| formula | space group | system | functional | remark | E_surf [J m-2] |
|---|---|---|---|---|---|
| PtNa2O2 | Immm | (011) surface plane | r²SCAN | - | 0.60 |
| FeB-type HfB | Pnma | (211) surface plane | PBEsol | - | 2.84 |
| SnMgBi2O6 | P21/c | (100) surface plane | r2SCAN+rVV10 | - | 1.13 |
| Ni3InGa2 | P6/mmm | (10-11) surface, no spin | r²SCAN | - | 1.65 |
| SnZr3C | Pm-3m | (310) surface plane | r²SCAN | - | 1.60 |
| Ta6Mo5Ir | Immm | (001) surface | r²SCAN | - | 2.91 |
| ScO3H3 | R-3 | (11-20) surface plane | r²SCAN | - | 0.85 |
| SrSb3 | C2/m | (201) surface | r²SCAN | - | 0.44 |
| Ba3Er4O9 | R32 | (02-27) surface | r²SCAN | - | 1.03 |
| Ta2ZrC2 | Immm | (011) surface plane | r²SCAN | - | 2.73 |
| CrRb2O4 | Pnma | (001) surface plane, non-spin-polarized | r²SCAN | - | 0.24 |
| antiperovskite InLa3O | - | (100) surface plane | r2SCAN+rVV10 | - | 1.07 |
| Na2GeSe3 | P21/c | (010) surface | r²SCAN | - | 0.22 |
| CuPdHf | I4mm | (103) surface plane | r²SCAN | - | 2.16 |
| Cu5Ge | R32 | (01-12) surface plane | r²SCAN | - | 1.38 |
| SnZnCu2Te2Se2 | C2 | (31-2) surface plane | r2SCAN+rVV10 | - | 0.55 |
| Ti3IrO | Cmcm | (130) surface | r²SCAN | - | 1.90 |
| Ta3SiN2 | P63/mmc | (10-13) surface plane | r²SCAN | - | 1.37 |
| Sb2S3 | Pnma | (100) surface plane | r2SCAN+rVV10 | - | 0.23 |
| spinel Rh2MgO4 | - | (100) surface plane | r²SCAN | - | 1.66 |
| Al5Ti2Sc | P4/mmm | (001) surface plane | PBEsol | - | 1.53 |
| Al2Ca4Si2O11 | Cc | (11-2) surface plane | r²SCAN | may be polar | 1.41 |
| Sc3Tc | P63/mmc | (11-22) surface | r²SCAN | perhaps lowered by a distortion | 1.19 |
| Ti4TaOs | P3m1 | (01-11) surface | r²SCAN | - | 2.23 |